Within r2SCAN meta-GGA, the PtZr<sub>2</sub>Si<sub>2</sub> (100) surface (#127) (slab thickness = 12.7 Å) is found to have an electronic density of states near the Fermi level (within about 0.2 eV) of 0.452 states/eV per atom.

Within DFT (PBEsol), the (110) surface of Mo5Ir4Rh (P4/mmm) (3.9 Å film) is found to have an electronic density of states near the Fermi level (within about 0.2 eV) of 0.920 states/eV per atom.

The (001) surface of Mg2Y (I41/amd) (20.6 Å film) was studied in DFT-LDA, where its electronic density of states near the Fermi level (within about 0.2 eV) equals 1.173 states/eV per atom.

the Ga<sub>5</sub>Co<sub>4</sub>Rh (110) surface (#123) (slab thickness = 4.1 Å) was studied in DFT (PBEsol), where its electronic density of states near the Fermi level (within about 0.2 eV) equals 1.384 states/eV per atom, its spin polarization ratio near the Fermi energy equals -63.15 % and its maximum site-projected spin moment equals 0.888 Bohr magnetons.

LaTiO3 (C2/m) was studied in OFR2, where its electronic density of states near the Fermi level (within about 0.2 eV) equals 0.254 states/eV per atom.

the Pt<sub>8</sub>Ti (100) surface (#139) (slab thickness = 12.4 Å) was studied in DFT (PBEsol) (remark: doubtful), where its electronic density of states near the Fermi level (within about 0.2 eV) equals 1.102 states/eV per atom.

the Al<sub>3</sub>CuAu<sub>2</sub>Hf<sub>3</sub> (10-10) surface (#189) (slab thickness = 5.8 Å) was studied in DFT-LDA, where its electronic density of states near the Fermi level (within about 0.2 eV) equals 0.910 states/eV per atom.

Within optB88-vdW, the Pd<sub>6</sub>Sb<sub>2</sub>P (10-10) surface (#189) (slab thickness = 12.0 Å) is found to have an electronic density of states near the Fermi level (within about 0.2 eV) of 0.459 states/eV per atom.

Within DFT (PBEsol), the Pt<sub>3</sub>RhNb<sub>4</sub> (110) surface (#123) (slab thickness = 7.9 Å) is found to have an electronic density of states near the Fermi level (within about 0.2 eV) of 1.123 states/eV per atom.

Co<sub>4</sub>Cr (#87) was studied in DFT (PBEsol) (remark: doubtful), where its electronic density of states near the Fermi level (within about 0.2 eV) equals 1.446 states/eV per atom, its spin polarization ratio near the Fermi energy equals -22.99 % and its maximum site-projected spin moment equals 1.067 Bohr magnetons.

Within SOGGA, the AgMgSr<sub>6</sub> (100) surface (#139) (slab thickness = 14.3 Å) is found to have an electronic density of states near the Fermi level (within about 0.2 eV) of 1.186 states/eV per atom.

Within r2SCAN meta-GGA, the (100) surface of Sc2Ni6Si (C2/m) (8.3 Å film) is found to have an electronic density of states near the Fermi level (within about 0.2 eV) of 0.647 states/eV per atom.

Within HSEsol, the Au<sub>2</sub>PdMg<sub>4</sub> (0001) surface (#166) (slab thickness = 14.6 Å) is found to have an electronic density of states near the Fermi level (within about 0.2 eV) of 0.321 states/eV per atom.

the WNb<sub>2</sub>ZrN<sub>4</sub> (11-20) surface (#156) (slab thickness = 4.5 Å) was studied in DFT (PBEsol), where its electronic density of states near the Fermi level (within about 0.2 eV) equals 0.700 states/eV per atom.

Within DFT (PBEsol), a (0001)-oriented film of W<sub>3</sub>Nb<sub>4</sub> (film thickness ~13 Å, {111}-oriented with respect to the parent cubic axes) (remark: doubtful) is found to have an electronic density of states near the Fermi level (within about 0.2 eV) of 0.790 states/eV per atom.

Within optPBE-vdW, the (0001) surface of MgAg3Zn3 (P63/m) (9.0 Å film) is found to have an electronic density of states near the Fermi level (within about 0.2 eV) of 0.417 states/eV per atom.